DFT results

compound	space group	system	method	remark	result
gaseous GeCl2(py)	-	name: dichloro(pyridine)germanium	ωB97M-V//ωB97X-D3(BJ)	not checked against measurements	vertical ionization energy 8.78 eV; adiabatic ionization energy 8.07 eV; vertical electron affinity 0.55 eV; adiabatic electron affinity 1.07 eV; anion vertical detachment energy 1.42 eV
copper (Cu)	Fm-3m, No. 225	[001]-oriented step edge on the (110) face, 9-fold coordinated Cu atom (neighbors within 3.03 Å) on the stepped (210) surface with 3.8 Å wide terraces and unreconstructed single-layer steps	DFT-PBEsol	-	outward displacement from the bulk site (normal to the vicinal surface) -0.01 Å; mean change in its bond lengths from the bulk -0.8 %; centre of its occupied d states (relative to the Fermi level) -2.57 eV
aqueous conversion of [Ca(C2H3O2)(H2O)6]⁺ (dodecahedral, singlet, ligand bound by 2 carboxyl O) to [Ca(C2H3O2)(H2O)7]⁺ (square antiprismatic, singlet, ligand bound by 1 carboxyl O)	-	balanced by liquid water; ligand, in any protonation state: acetate	ωB97M-V/SMD//B3LYP-D4 with no outer waters	not checked against measurements	standard Gibbs energy change at 25 °C 7.1 kJ/mol
amorphous Al2O3 with 7.2 OH per 100 Å² of surface	-	reaction PH3 → PH2* + H*, supercell area 1.11 nm², p_gas = 10 Pa	transition-state theory on r2SCAN+rVV10	this method missed its lab check on sticking probabilities; includes a surface proton's move; one patch of a glass that a learned potential made; the product can fall back, so it assumes a further step that takes 1 s; the slab has a lower form; with estimated vibrations	log10 of the net rate per site in s⁻¹, ignoring competing reactions (150 °C) -28.1; log10 of the net rate per site in s⁻¹, ignoring competing reactions (250 °C) -24.8; log10 of the net rate per site in s⁻¹, ignoring competing reactions (350 °C) -22.6; log10 of the net rate per site in s⁻¹, ignoring competing reactions (450 °C) -20.9
4H-carborundum	-	Ti interstitial (Ti_i), 4H polytype, charge +2, spin 1, about C3v symmetry, nucleus: C with 4 Si at 1.78 to 1.90 Å, 3.99 Å from the atom with the most spin, mean of 3 alike	DD-PBE0 on HSE06 geometries	-	isotropic ¹³C hyperfine coupling a 5.01 MHz; axial ¹³C hyperfine coupling b (A∥ = a + 2b) 0.71 MHz; net spin on the atom (in its Voronoi cell) 0.008 electrons
gas-phase reaction MoCl5(CO) → MoCl5 + CO	-	-	PBE0-D3(BJ)	-	Mo-C distance to the leaving ligand in the reactant 2.254 Å; total Wiberg-Mayer bond order to the leaving ligand 0.41; relaxed force constant of the bond that breaks 89 N/m; Bader charge on the leaving ligand in the reactant 0.04 e; electronic dissociation energy to unrelaxed fragments 65 kJ/mol
Pd2Si	P-62m	free-standing 0.56 nm thick (10-10) film, 7 atomic layers, both faces Pd-terminated and cut 0.34 Å above the next Si layer	RPBE on rescaled r2SCAN geometries	this method missed its lab check on elements' work functions	work function 4.54 eV
surface dissociation step CH3N* + * → CH3* + N* on Co/Si-terminated CoSi2(110)	-	-	optB88-vdW//rev-vdW-DF2	the same calculation in rev-vdW-DF2 missed its lab check	activation barrier from the adsorbed reactant 2.25 eV
ZrO2 (Pca2₁) doped with Ti at 6.25% of the cation sublattice	-	(111) film, -3% biaxial strain, Zr30Ti2O64 SQS cell, single domain, axis 1 = long axis, axis 3 ∥ P (fluorite reference)	DFT-PBEsol	not checked against measurements	elastic constant C11 423 GPa; elastic constant C22 384 GPa; elastic constant C33 345 GPa; elastic constant C23 126 GPa; elastic constant C13 135 GPa; elastic constant C12 183 GPa
amorphous SiO2 with 4.1 OH per nm²	-	C atom (in a molecule with no bond to the surface; bonded to H, 2 C and Hf; one of 5 alike) of intact adsorbed HfCp(NMe2)3, coverage 0.69 per nm²	PBEsol ΔSCF on r2SCAN+rVV10 geometries	its lab check passed, but had no case like this; one small patch, and a learned potential made the glass; the surface is metastable, as it has a lower form; at best metastable, as a reacted form is lower	core-level C 1s binding energy (from the vacuum level of the adsorbate-free surface, calibrated to one measured line) 290.60 eV
gaseous InMe(NMe2)2	-	name: bis(dimethylamido)(methyl)indium	B2GP-PLYP-D3(BJ)//ωB97X-D3(BJ)	not checked against measurements	vertical ionization energy 7.41 eV; adiabatic ionization energy 6.92 eV; adiabatic electron affinity 0.50 eV; anion vertical detachment energy 1.20 eV
macedonite (lead(II) titanate)	-	Zr-for-Pb substitution (ZrPb)	DFT-HSE06	less sure for a partly filled d or f shell; the host's gap is unsure	transition level above valence band (+2/+1) 2.71 eV; transition level below conduction band (+2/+1) 0.44 eV